Calculated properties

We ran DFT-PBEsol on Fe<sub>4</sub>Mn<sub>3</sub> (110) in C2/m, No. 12 (7.6 Å film) and found that its surface energy per unit area is 3.28 J/m^2.
We ran DFT-PBEsol on a tin substitutional on indium (SnIn) (6-fold site) in In<sub>3</sub>S<sub>4</sub> in I4<sub>1</sub>/amd, No. 141 (1 in 12) and found that its near-Fermi-level density of states (DOS, window half-width ≈ 0.4 eV) is 0.267 states/eV per atom.
We ran HSE12s on RhNiF<sub>6</sub> (10-10) in R-3, No. 148 (5.7 Å film) and found that its magnetic moment per atom is 0.38 μB/atom.
When NiHf<sub>2</sub>Ge<sub>2</sub> (001) in C2/m, No. 12 (8.5 Å film) is calculated with DFT-HSE06 (remark: doubtful: it includes the strain energy of another functional's geometry), the surface energy per unit area is 1.96 J/m^2.
We ran TASK on the (110) surface of Y2CuTe in Cmcm (7.9 Å film) and found that its E<sub>vac</sub> − E<sub>F</sub> is 2.23 eV.
We ran DFT-PBEsol on an yttrium substitutional on hafnium (YHf) in AlHf<sub>4</sub>P in P4/mcc, No. 124 (1 in 16) and found that its near-Fermi-level density of states (DOS, window half-width ≈ 0.4 eV) is 0.700 states/eV per atom.
When the neutral nitrogen self-interstitial (N<sub>i</sub>) in Al<sub>2</sub>TaTi<sub>3</sub>N<sub>2</sub> in P3m1, No. 156 (32-atom cell) is calculated with rSCAN, the near-Fermi-level density of states (DOS, window half-width ≈ 0.4 eV) is 0.401 states/eV per atom.
When the (100) surface of Cs2UO4 in I4/mmm (8.7 Å film) is calculated with DFT-HSE06, the ionization potential (IP) is 4.35 eV.
When the (001) surface of HfVO4 in Pmmm (10.0 Å film) is calculated with DFT-HSE06, the ionization potential (IP) is 8.98 eV.
We ran DFT (LDA) on ZnCdHg4S2Se4 in Cm (remark: doubtful: it includes the strain energy of another functional's geometry) and found that its ΔE<sub>f</sub> is -0.37 eV/atom.
We ran PET-OMat-S (machine-learned potential) on a neutral missing scandium atom (VSc) in InAgScY in F-43m, No. 216 (32-atom cell, from the pure elements) and found that its formation energy E<sub>f</sub> is 1.57 eV.
When a (11-20)-oriented film of TiHf<sub>3</sub>P<sub>4</sub> (about 7 Å thick, with Sb for the outermost P) is calculated with vdW-DF3-opt2, the E<sub>vac</sub> − E<sub>F</sub> is 4.51 eV.
When SnGe<sub>4</sub> in C2/m, No. 12 is calculated with DFT-HSE06 (remark: doubtful), the near-Fermi-level density of states (DOS, window half-width ≈ 0.4 eV) is 0.080 states/eV per atom.
When ZnHg<sub>2</sub>SeTe<sub>2</sub> (010) in Cm, No. 8 (8.8 Å film) is calculated with DFT-r2SCAN, the surface energy per unit area is 0.19 J/m^2.
When a bismuth substitutional on titanium (BiTi) in dimagnesium titanate in Pbam, No. 55 (1 in 4) is calculated with MN15-L (remark: doubtful), the total spin moment per cell is 0.500 Bohr magnetons and the largest local magnetic moment (spin contribution) is 0.168 Bohr magnetons.
We ran sX-LDA on lithium azide (11-20) in R-3m, No. 166 (9.7 Å film) and found that its computed energy gap is 4.35 eV.
When a 2D sheet of SnInSe<sub>3</sub> is calculated with DFT (LDA), the ionization potential (IP) is 5.94 eV.
We ran DFT-PBEsol on a neutral missing ruthenium atom (VRu) in FeRu<sub>3</sub>La<sub>2</sub> in R-3m, No. 166 (24-atom cell) and found that its near-Fermi-level density of states (DOS, window half-width ≈ 0.4 eV) is 1.135 states/eV per atom, its spin polarization near the Fermi level is -20.35 %, its total spin moment per cell is 9.802 Bohr magnetons and its largest local magnetic moment (spin contribution) is 2.392 Bohr magnetons.
We ran DFT-r2SCAN on Cu<sub>2</sub>SiS<sub>3</sub> in Imm2, No. 44 and found that its ΔE<sub>f</sub> is -0.56 eV/atom.
We ran DFT-PBEsol on a gallium substitutional on zinc (GaZn) in ZnIr<sub>3</sub> in I4/mmm, No. 139 (1 in 8) and found that its near-Fermi-level density of states (DOS, window half-width ≈ 0.4 eV) is 0.595 states/eV per atom.
We ran DFT-PBEsol on Al<sub>2</sub>InBAs<sub>4</sub> (11-20) in R3m, No. 160 (7.9 Å film) and found that its E<sub>vac</sub> − E<sub>CBM</sub> is 4.19 eV.
When Ba<sub>5</sub>SSe<sub>4</sub> (100) in Immm, No. 71 (6.9 Å film) is calculated with HISS, the computed energy gap is 2.17 eV.
We ran DFT-HSE06 on a (110)-oriented film of In<sub>4</sub>Eu (about 9 Å thick, with Tl for the outermost In) and found that its E<sub>vac</sub> − E<sub>F</sub> is 3.53 eV.
When MnIrSn in F-43m is calculated with r2SCAN+rVV10, the near-Fermi-level density of states (DOS, window half-width ≈ 0.4 eV) is 0.655 states/eV per atom, the spin polarization near the Fermi level is -32.10 % and the largest local magnetic moment (spin contribution) is 3.977 Bohr magnetons.
We ran DFT-HSE06 on Pt<sub>2</sub>YCa (110) in Amm2, No. 38 (10.0 Å film) and found that its computed energy gap is 0.00 eV.
We ran DFT-r2SCAN on a phosphorus substitutional on carbon (PC) (next to 1 Al) in Al<sub>3</sub>Y<sub>5</sub>C<sub>4</sub> in P4/mbm, No. 127 (1 in 16) and found that its energy of substitution is -0.76 eV.
We ran DFT-HSE06 on NiMoSrP<sub>2</sub> (100) in I-4m2, No. 119 (7.8 Å film) (remark: doubtful: it includes the strain energy of another functional's geometry) and found that its surface energy per unit area is 1.39 J/m^2.
When an indium substitutional on hafnium (InHf) (site 2 of 2) in ZrHf<sub>4</sub>S<sub>10</sub> in P-3m1, No. 164 (1 in 12) is calculated with r2SCAN+rVV10, the computed maximum bandgap in the neighbourhood of the Fermi energy is 0.917 eV and the computed HOMO-LUMO gap is 0.000 eV.
We ran v2-sregTM on Pt<sub>5</sub>Fe (10-10) in P-62m, No. 189 (16.5 Å film) and found that its near-Fermi-level density of states (DOS, window half-width ≈ 0.2 eV) is 1.058 states/eV per atom, its spin polarization near the Fermi level is -16.10 % and its largest local magnetic moment (spin contribution) is 3.336 Bohr magnetons.
We ran MACE-MPA-0 (machine-learned potential) on Cs<sub>2</sub>HOCl in P2<sub>1</sub>/m, No. 11 and found that its lowest Γ-point phonon frequency excluding acoustic modes (imaginary reported as negative) is 37.81 cm^-1.
We ran DFT-PBEsol on Ni<sub>3</sub>PtCo<sub>2</sub> (010) in Amm2, No. 38 (6.4 Å film) (remark: doubtful) and found that its near-Fermi-level density of states (DOS, window half-width ≈ 0.2 eV) is 1.296 states/eV per atom.
When the (0001) surface of V2Mo2Al3 in R-3m (6.1 Å film) is calculated with DFT-r2SCAN, the E<sub>vac</sub> − E<sub>F</sub> is 4.34 eV.